1. NbRe [Pm-3m, cubic]: r2SCAN states at Fermi level with spin-orbit coupling 0.23 per eV per atom
2. Au2Ba3In7 [R-3m, rhombohedral]: r2SCAN states at Fermi level with spin-orbit coupling 0.50 per eV per atom
3. Cr2Ni3Pt3 [Pmmm, orthorhombic]: r2SCAN states at Fermi level with spin-orbit coupling 1.15 per eV per atom, cohesive energy with spin-orbit coupling 4.71 eV/atom
4. CaLaBi [I4/mmm]: r²SCAN+rVV10 states at Fermi level with spin-orbit coupling 0.47 per eV per atom
5. IrNTi6 [P-1, triclinic]: r2SCAN states at Fermi level with spin-orbit coupling 0.65 per eV per atom, cohesive energy with spin-orbit coupling 5.68 eV/atom
6. Al2MgSnSr [Imm2, orthorhombic]: r2SCAN states at Fermi level with spin-orbit coupling 0.28 per eV per atom
7. Cu2TeY2 [P-6m2, hexagonal]: r2SCAN states at Fermi level with spin-orbit coupling 0.62 per eV per atom
8. PtSn3Sr2 [Fmmm, orthorhombic]: r2SCAN states at Fermi level with spin-orbit coupling 0.40 per eV per atom
9. LaNiPt2 [R-3m, rhombohedral]: r2SCAN states at Fermi level with spin-orbit coupling 0.61 per eV per atom, cohesive energy with spin-orbit coupling 5.52 eV/atom
10. Ba5AuO [C2/c]: r2SCAN states at Fermi level with spin-orbit coupling 0.75 per eV per atom
11. HfZr3Ni2 [Fmm2]: r2SCAN states at Fermi level with spin-orbit coupling 0.83 per eV per atom, cohesive energy with spin-orbit coupling 5.63 eV/atom
12. La3IrC4 [C2/m]: r2SCAN states at Fermi level with spin-orbit coupling 0.20 per eV per atom, cohesive energy with spin-orbit coupling 6.48 eV/atom
13. O12P3TeTi [R3c, rhombohedral]: r2SCAN states at Fermi level with spin-orbit coupling 0.09 per eV per atom
14. As4Te3 [R-3m, rhombohedral]: r²SCAN+rVV10 states at Fermi level with spin-orbit coupling 0.04 per eV per atom
15. La3PtCu2In3 [P-62m]: r2SCAN states at Fermi level with spin-orbit coupling 0.65 per eV per atom
16. CrW7 [R-3m, rhombohedral]: r2SCAN states at Fermi level with spin-orbit coupling 0.43 per eV per atom, cohesive energy with spin-orbit coupling 7.01 eV/atom
17. As3BiPt4Sr2 [P-4m2, tetragonal]: r2SCAN states at Fermi level with spin-orbit coupling 0.46 per eV per atom
18. AgCuGe2Te4 [Fmm2, orthorhombic]: r²SCAN+rVV10 states at Fermi level with spin-orbit coupling 0.20 per eV per atom
19. ScHf2Ir4Zn [R-3m]: r2SCAN states at Fermi level with spin-orbit coupling 0.56 per eV per atom, cohesive energy with spin-orbit coupling 6.29 eV/atom
20. Cu2HfZn10 [Fmmm, orthorhombic]: r2SCAN states at Fermi level with spin-orbit coupling 0.23 per eV per atom, cohesive energy with spin-orbit coupling 2.34 eV/atom
21. PtS2Te3Y6 [C2/m, monoclinic]: r²SCAN+rVV10 states at Fermi level with spin-orbit coupling 0.33 per eV per atom
22. PtTe12V5 [Cm, monoclinic]: r²SCAN+rVV10 states at Fermi level with spin-orbit coupling 0.44 per eV per atom
23. Ba2GaBiAs [P21/m]: r²SCAN+rVV10 states at Fermi level with spin-orbit coupling 0.46 per eV per atom
24. TaW3 [Immm, orthorhombic]: r2SCAN states at Fermi level with spin-orbit coupling 0.33 per eV per atom, cohesive energy with spin-orbit coupling 7.67 eV/atom